Computed values

rVV10 predicts that 1T-PtS2 (+3% biaxial strain in the (10-10) plane) has a strain energy Es of 11.55 meV atom⁻¹ and an avg. in-plane stress (+ = tension) of 3.100 GPa.
r²SCAN predicts that double perovskite AlLiK2H6 (+1.6% biaxial strain in the (001) plane, other dimensions held) has a strain energy Es of 1.343 meV atom⁻¹ and an avg. in-plane stress (+ = tension) of 1.096 GPa.
SevenNet-0+D3(BJ) (machine-learned potential) gives SiSSe (#12) (-1.5% biaxial strain in the (001) plane) a strain energy Es of 1.822 meV atom⁻¹ and an avg. in-plane stress (+ = tension) of -0.800 GPa.
PBEsol gives AlK3P2 (#72) (+2.4% biaxial strain in the (001) plane, other dimensions held) a strain energy Es of 5.021 meV atom⁻¹ and an avg. in-plane stress (+ = tension) of 1.111 GPa.
r²SCAN gives hexagonal Mg3BN3 (+1% biaxial strain in the (11-20) plane) a strain energy Es of 1.423 meV atom⁻¹ and an avg. in-plane stress (+ = tension) of 2.005 GPa.
r²SCAN predicts that InAlN2 (R-3m) (+2.4% biaxial strain in the (0001) plane) has a strain energy Es of 18.63 meV atom⁻¹ and an avg. in-plane stress (+ = tension) of 11.72 GPa.
r²SCAN gives 4H-ZnS (P63mc) (-0.5% uniaxial strain along [0001]) a strain energy Es of 0.234 meV atom⁻¹ and a uniaxial tensile stress (negative in compression) of -0.676 GPa.
r2SCAN+D3(BJ) predicts that Zr3S3SeTe2 (#8) (+3% biaxial strain in the (001) plane) has a strain energy Es of 21.12 meV atom⁻¹ and an avg. in-plane stress (+ = tension) of 4.120 GPa.
MACE-MPA-0+D3(BJ) (machine-learned potential) predicts that Ca3Sb2S4Te2 (#166) (+0.75% biaxial strain in the (0001) plane) has a strain energy Es of 0.799 meV atom⁻¹ and an avg. in-plane stress (+ = tension) of 0.651 GPa.
vdW-DF-cx predicts that NaGeSb (#186) (+1% biaxial strain in the (0001) plane) has a strain energy Es of 1.184 meV atom⁻¹ and an avg. in-plane stress (+ = tension) of 0.476 GPa.
PBEsol predicts that Al2GaAs3 (#119) (+2.4% biaxial strain in the (110) plane, other dimensions held) has a strain energy Es of 12.24 meV atom⁻¹ and an avg. in-plane stress (+ = tension) of 3.475 GPa.
PET-MAD-S 1.6 (machine-learned potential) gives K4RbCsTe2H2 (#139) (-1.5% uniaxial strain along [110]) a strain energy Es of 0.630 meV atom⁻¹ and a uniaxial tensile stress (negative in compression) of -0.413 GPa.